We ran r2SCAN on HSE06 geometries on the Mg_Hf–Si_Hf pair in monoclinic hafnia (charge -1, spin 1/2, about C1 symmetry, nucleus: O with 1 O at 2.08 Å and 3 Hf at 2.09 to 2.15 Å, 2.08 Å from the atom with the most spin) (remark: this charge is never the stable one) and found that its C_Q(¹⁷O) is -5.56 MHz and its ∫(ρ↑ − ρ↓) dV over the atom's Voronoi cell is 0.435 electrons.